Ru<sub>4</sub>Pt<sub>3</sub> [#139], point defect Pt<sub>Ru</sub><sup>0</sup> (site 2 of 2), 35-atom simulation cell by GGA-PBEsol -> electronic density of states near the Fermi level (within about 0.4 eV) 0.907 states/eV per atom
TiCu2Al [P63/mmc], Fe substituting for Cu, 1 in 16 by HSE06 hybrid DFT (remark: doubtful: the average over energy may be far from the value at the Fermi level itself, and can even change the other way) -> electronic density of states near the Fermi level (within about 0.4 eV) 0.320 states/eV per atom
Sc9Bi3CN2 [P-3m1] by optB88-vdW -> electronic density of states near the Fermi level (within about 0.4 eV) 0.850 states/eV per atom
Sr<sub>2</sub>Pt<sub>3</sub>ZnGe<sub>4</sub> [#21], point defect Si<sub>Ge</sub> (site 3 of 3), 1 in every 12 substituted by optB88-vdW -> electronic density of states near the Fermi level (within about 0.4 eV) 0.424 states/eV per atom
La2AgCu4Ge3 [P-4m2], Zn substituting for Ge (4-fold site), 1 in 12 by DFT-LDA -> electronic density of states near the Fermi level (within about 0.4 eV) 0.415 states/eV per atom
TaNb<sub>2</sub>WC<sub>3</sub> [#160], point defect W<sub>Ta</sub><sup>0</sup>, 28-atom simulation cell by MS1 -> electronic density of states near the Fermi level (within about 0.4 eV) 0.413 states/eV per atom
Ba<sub>3</sub>ScPb<sub>2</sub>O<sub>9</sub> [#164] by LAK -> electronic density of states near the Fermi level (within about 0.4 eV) 0.692 states/eV per atom
Al<sub>5</sub>N<sub>4</sub>As [#8] by HISS -> electronic density of states near the Fermi level (within about 0.4 eV) 0.044 states/eV per atom